Simulation summary

* Si•(O₂Si) dangling bond near the Si(111)/SiO$_{2}$ boundary, 1.4 Å into the amorphous SiO2 from interface 1, total charge +1, reaction: Si-H + H in a bond of the channel → bare Si + H2: HISS + transition-state theory with a kT/h prefactor (remark: one path at one site in one model; the same calculation in HSE06 missed its lab check) base-10 logarithm of the reverse rate constant (s⁻¹) including zero-point energy at 125 °C -1.5, base-10 logarithm of the reverse rate constant (s⁻¹) including zero-point energy at 400 °C 4.6
* regular Ge–Ge bond near the Ge(001)/GeO$_{2}$ interface, 1.1 Å into the Ge from interface 1, total charge 0, reaction: Ge-Ge + HCl → Ge-Cl + H-Ge: r2SCAN+rVV10 + transition-state theory with a kT/h prefactor (remark: one path at one site in one model; may include a change elsewhere in the stack; an end point may not be fully relaxed; the path dips below its end; not checked against measurements) base-10 logarithm of the reverse rate constant (s⁻¹) including zero-point energy at 125 °C 7.2, base-10 logarithm of the reverse rate constant (s⁻¹) including zero-point energy at 400 °C 9.8
* interfacial Ge dangling bond (Si₂Ge back-bonds) at SiO$_{2}$ on unstrained Si$_{0.25}$Ge$_{0.75}$(001), 0.9 Å into the Si0.25Ge0.75 from interface 1, total charge 0, reaction: Ge• + HF → Ge-F + H: RPBE + transition-state theory with a kT/h prefactor (remark: one path at one site in one model; the released atom ends up bonded, not free; an end point may not be fully relaxed; the products have a lower arrangement; not checked against measurements) base-10 logarithm of the reverse rate constant (s⁻¹) including zero-point energy at 125 °C 3.6, base-10 logarithm of the reverse rate constant (s⁻¹) including zero-point energy at 400 °C 7.6
* O vacancy in the near-interface region of Al-doped HfO$_{2}$/SiO$_{2}$ on Si(001), 0.8 Å into the amorphous SiO2 from interface 2, the first interface of SiO2 with HfO2, total charge 0, reaction: Si-Si + a free H atom → Si• + H-Si, or a bridge of H: RPBE + transition-state theory with a kT/h prefactor (remark: one path at one site in one model; may include a change elsewhere in the stack; not checked against measurements) base-10 logarithm of the reverse rate constant (s⁻¹) including zero-point energy at 125 °C 5.2, base-10 logarithm of the reverse rate constant (s⁻¹) including zero-point energy at 400 °C 8.6
* threefold-coordinated Si atom with one dangling bond and three O neighbours, near the interface between SiO$_{2}$ and Si$_{0.75}$Ge$_{0.25}$(110) strained to the Si lattice, 4.3 Å into the amorphous SiO2 from interface 2, total charge 0, reaction: Si-H + HF → Si-F + H2: RPBE + transition-state theory with a kT/h prefactor (remark: one path at one site in one model; the products have a lower arrangement; not checked against measurements) base-10 logarithm of the reverse rate constant (s⁻¹) including zero-point energy at 125 °C -16.3, base-10 logarithm of the reverse rate constant (s⁻¹) including zero-point energy at 400 °C -4.2
* As dangling bond with one As, one Ga and one In back-bond near the Al$_{2}$O$_{3}$/As-terminated In$_{0.5}$Ga$_{0.5}$As(001) interface, 1.4 Å into the In0.5Ga0.5As from interface 2, the lower As-terminated (001) face of In0.5Ga0.5As against Al2O3, total charge 0, reaction: As-H + H′2 → As-H′ + HH′: RPBE + transition-state theory with a kT/h prefactor (remark: one path at one site in one model; an end point may not be fully relaxed; more than one step, with one saddle converged; not checked against measurements) base-10 logarithm of the reverse rate constant (s⁻¹) including zero-point energy at 125 °C 6.0, base-10 logarithm of the reverse rate constant (s⁻¹) including zero-point energy at 400 °C 9.1
* near-interfacial V_O in a stack of nitrided SiO$_{2}$ on the polar basal planes of 4H-SiC, 0.6 Å into the amorphous SiO2 from interface 2, the C face, (000-1), of 4H-SiC against nitrided SiO2, total charge 0, reaction: Si-C + H2 → Si-H + H-C: HSE06 + transition-state theory with a kT/h prefactor (remark: one path at one site in one model; not checked against measurements) base-10 logarithm of the reverse rate constant (s⁻¹) including zero-point energy at 125 °C -17.5, base-10 logarithm of the reverse rate constant (s⁻¹) including zero-point energy at 400 °C -4.9